Simulation summary

## amorphous SiO₂ terminated with 2.1 OSiMe3 and 2.1 OH per nm², surface C atom (bonded to 3 H, and to O of the adsorbate; level with the adsorbate-free surface's top heavy atom) beside reacted O3 (turned into CH3O3 (with CH3 from the slab, on Si)), surface coverage 0.69 nm⁻²
PBEsol ΔSCF on r2SCAN+rVV10 geometries results
remark: its lab check passed, but had no case like this; one small patch, and a learned potential made the glass; the surface is metastable, as it has a lower form; other products may be lower
C 1s core ionization energy (relative to the vacuum level of the surface with no adsorbate, calibrated using one experimental peak): 291.05 eV

## N₂H₄* → NH₂NH* + H* on Ru(0001) already carrying 5.9 × 10¹⁴ Cl adatoms/cm², 1.02 nm² cell
RPBE//rev-vdW-DF2 results
remark: not checked against measurements
reaction energy relative to isolated adsorbed species, without coadsorbate interactions: 0.14 eV

## O occupying an interstitial site under the Si-terminated (101̄1) surface of hex-MoSi₂, 4 O* per cell, areal density 5.6 nm⁻², weakest-binding one moved to its minimum-energy site in the first 2.15 Å under the surface, other O* staying adsorbed
rev-vdW-DF2 results
Δr_max of the host atoms (due to all O in the cell): 1.11 Å
total strain energy of the substrate in the simulation cell, arising from all its O atoms: 2.54 eV

## clean (2×2) adatom-reconstructed Si(111) surface, with rest atoms, after uptake of 2.6 F atoms/nm², reaction 1/2 F2(g) → F(surface), 1.53 nm^2 surface supercell
HSE06//r2SCAN+rVV10 results
remark: r2SCAN+rVV10 missed its lab check on metals; a rebuilt layer, which a real surface needn't reach
cumulative average reaction energy up to this coverage, starting from zero: -4.91 eV
mean reaction energy between 1.3 nm⁻² and this coverage: -5.05 eV

## reaction NiCp(NO)* + H* → Ni(NO)* + CpH* on Si-terminated NiSi2(111) precovered with 7.8 H per nm², cell cross-section 1.15 nm^2
RPBE//rev-vdW-DF2 results
remark: the surface itself rearranges; the layer rearranges into a higher form than its reference, and a lower one may exist; the clean surface was searched harder than the layer; DFT didn't follow the whole path; it binds differently on the clean surface
transition-state energy relative to that on the clean surface, both referenced to the gas phase: 1.20 eV

## intermediate of the gas-phase ligand exchange Ni(tmeda)Cl2 + AlI3 → Ni(tmeda)ClI + AlClI2, triplet, with both the old and the new bonds; tmeda: tetramethylethylenediamine
ωB97M-V//ωB97X-D3(BJ) results
remark: not checked against measurements
H − H(separated reactants) at 298 K: -139.5 kJ/mol

## BaTiO₃ perovskite (1 Zn_Ti + 1 O vacancy per 8 f.u.), minimum-energy configuration among those examined, no residual stress, sp. gr. Cm
DFT (PBEsol) results
remark: not checked against measurements
lowest optical phonon frequency at q = 0 (39-atom cell, no non-analytic correction): 92 cm-1
max. optical phonon freq. at Γ (39-atom cell, no NAC): 834 cm-1

## additional S atom in a-Ta₄N₅, in one cell, at the highest saddle of the easiest endless path, with nearby atoms N 1.60, Ta 2.45, Ta 2.47, Ta 2.66, Ta 2.92, Ta 3.12 Å away
r2SCAN meta-GGA results
remark: a learned potential made the glass; no mode is imaginary here, as the unstable one also moves the host
ω_min of the three S vibrational modes in the frozen-host approximation: 252 cm-1
frozen-host S vibrational frequency ν2 (second of three in ascending order): 363 cm-1
S vibrational frequency (frozen host, highest of three modes): 577 cm-1